First-principles data

HfZrO4 (HZO) (Pc), La_Zr-Al_Zr, polar orthorhombic phase, Hf and Zr in alternate (001) planes, charge -1, spin 1/2, about C1 symmetry, nucleus: Zr with 7 O at 2.06 to 2.22 Å, 2.15 Å from the atom with the most spin
functional: PBEsol on HSE06 geometries
remark: this charge is never the stable one
⁹¹Zr quadrupole coupling constant C_Q: -15.5 MHz
local spin population from Voronoi analysis: -0.007 electrons

m-zirconium dioxide, Ta_Zr-Sc_Zr, charge +1, spin 1/2, about C1 symmetry, nucleus: Zr with 7 O at 2.06 to 2.23 Å, 2.2 Å from the atom with the most spin
functional: hybrid DFT (HSE06)
⁹¹Zr quadrupole coupling constant C_Q: -26.8 MHz
asymmetry of the EFG tensor: 0.20
local spin population from Voronoi analysis: -0.012 electrons
s-orbital spin population in the atom's PAW sphere: -0.003 electrons
p contribution to the site's PAW-sphere spin magnetisation: -0.001 electrons
d-orbital spin population in the atom's PAW sphere: -0.009 electrons